Simulation summary

When Ca2GeO4 in Fd-3m is calculated with r²SCAN, the net magnetic moment μ is 0.00 μB/atom. We ran r²SCAN on CsErMgTe3 in Cmcm (remark: 4f moments left out) and found that its net magnetic moment μ is 0.00 μB/atom. When SnIn4Se8 in R3m is calculated with r2SCAN+rVV10, the net magnetic moment μ is 0.00 μB/atom. We ran r²SCAN on InNa3O3 in P-1 and found that its net magnetic moment μ is 0.00 μB/atom. When Ir4Ba5NaO18 in P1 is calculated with r²SCAN (remark: the magnetic order is undecided), the net magnetic moment μ is 0.04 μB/atom. When La31Ca in Pm-3m is calculated with r²SCAN, the net magnetic moment μ is 0.00 μB/atom. When alpha-B2O3 in P3121 is calculated with r2SCAN+rVV10, the net magnetic moment μ is 0.00 μB/atom. When Cu3Ni9Ta4 in Pmm2 is calculated with GGA-PBEsol, the net magnetic moment μ is 0.00 μB/atom. When HgTi11B24 in R-3m is calculated with r²SCAN, the net magnetic moment μ is 0.00 μB/atom. When Mo2O3 in P4/mbm is calculated with r²SCAN, the net magnetic moment μ is 0.00 μB/atom. We ran r²SCAN on Ti2B in R-3m and found that its net magnetic moment μ is 0.00 μB/atom. When NdLuO3 in Pnma is calculated with r2SCAN+rVV10 (remark: 4f moments left out), the net magnetic moment μ is 0.00 μB/atom.